crystal, symmetry, case, functional, remark, result
β-silicon nitride, P63/m, "Si self-interstitial, N↑ − N↓ equivalent to 1 μB at q = -3 and 0 μB at q = -4, higher-lying local minimum at q = -4", HISS, an unsure charge correction, mass-weighted displacement ΔQ between the charge states (-3/-4) 0.93 amu^½ Å; largest displacement of an atom between the charge states (-3/-4) 0.06 Å
α-quartz SiO2, P3221, "Mg on Si's site next to Sn on Si's site, net spin 2 μB at charge +2 and 1 μB at charge +1, in a metastable form at charge +1", r2SCAN, it has rearranged away from the named sites; the same atoms are lower as another defect; one charge would lose its carrier to a band, mass-weighted displacement ΔQ between the charge states (+2/+1) 2.60 amu^½ Å; largest displacement of an atom between the charge states (+2/+1) 0.20 Å
monoclinic hafnium oxide, -, "Na replacing Hf, spin magnetic moments of 1 and 0 μB in charge states -2 and -3, respectively", r2SCAN, one charge is never the lowest (negative U), mass-weighted displacement ΔQ between the charge states (-2/-3) 3.29 amu^½ Å; largest displacement of an atom between the charge states (-2/-3) 0.26 Å
alpha-gallium nitride, -, "Mo at an interstitial site, N↑ − N↓ equivalent to 0 μB at q = +4 and 1 μB at q = +3, higher-lying local minimum at q = +3", DD-r²SCAN, a lower electronic state was found, mass-weighted displacement ΔQ between the charge states (+4/+3) 3.81 amu^½ Å; largest displacement of an atom between the charge states (+4/+3) 0.26 Å
4H-silicon carbide, -, "missing C atom neighboring Cl replacing C, hh configuration (hexagonal C site + hexagonal C site), total magnetic moment 0 μB for q = +1 and 1 μB for q = 0", DD-r²SCAN, -, mass-weighted displacement ΔQ between the charge states (+1/0) 1.52 amu^½ Å; largest displacement of an atom between the charge states (+1/0) 0.26 Å
diamond cubic silicon, Fd-3m, "substitutional Nb atom, spin magnetic moments of 0 and 1 μB in charge states +1 and 0, respectively", HISS, -, mass-weighted displacement ΔQ between the charge states (+1/0) 9.02 amu^½ Å; largest displacement of an atom between the charge states (+1/0) 0.82 Å
IGZO, P2/m, "O self-interstitial neighboring H at an interstitial site, cation-ordered cell, M = 1 μB at charge +2, M = 0 μB at charge +1, metastable structure in charge state +1", HISS, the pair isn't bound at some charges, mass-weighted displacement ΔQ between the charge states (+2/+1) 4.30 amu^½ Å; largest displacement of an atom between the charge states (+2/+1) 1.07 Å